Simulation summary

Task: estimate the DFT-r2SCAN result for Cu4Lu4Se7S (Imm2).
Answer: volume 25 Å³ per atom

Task: estimate the DFT-r2SCAN result for ordered Sn0.25Ge0.5Si0.25Se2 (#81).
Answer: volume 29 Å³ per atom

Task: estimate the DFT-PBEsol result for Ge3Si4C3 (R3m) (at 1.5 GPa).
Answer: volume 15 Å³ per atom

Q: What does DFT-PBEsol give for ordered ZnS0.75Te0.25 (#160) (at 6 GPa)?
A: The volume is 20 Å³ per atom.

Task: estimate the MS-PBEl result for CuSc2Hf (#123).
Answer: volume 20 Å³ per atom

Task: estimate the r2SCAN+SOC result for GaZr2B (#166).
Answer: volume 18 Å³ per atom

Task: estimate the HISS result for CrMo6Ta (#65).
Answer: volume 15 Å³ per atom

Task: estimate the DFT-r2SCAN result for ordered Hf1.5Zr0.5InC (#164).
Answer: volume 18 Å³ per atom

Task: estimate the DFT-PBEsol result for Ag2AuSe2 (#12).
Answer: volume 22 Å³ per atom

Task: estimate the DFT-PBEsol result for Al3In3As4P2 (#8) (at 2 GPa).
Answer: volume 24 Å³ per atom

Task: estimate the DFT-PBEsol result for GaYCO (#186).
Answer: volume 13 Å³ per atom

Task: estimate the DFT-PBEsol result for Cu2Ag2Co (#139).
Answer: volume 13 Å³ per atom

Q: What does r2SCAN+rVV10 give for ordered PbS0.5Te0.5 (#38)?
A: The volume is 30 Å³ per atom.

Task: estimate the DFT-HSE06 result for SiN2 (Pa-3) (+2.4% uniaxial strain along [001]).
Answer: volume 7 Å³ per atom

Q: What does vdW-DF3-opt1 give for CdAuAgSiSe4 (#82)?
A: The volume is 25 Å³ per atom.

Q: What does PET-OMat-S+D3(BJ) (machine-learned potential) give for ordered Ta1.5Nb0.5O5 (#1) (-3% uniaxial strain along [100])?
A: The volume is 12 Å³ per atom.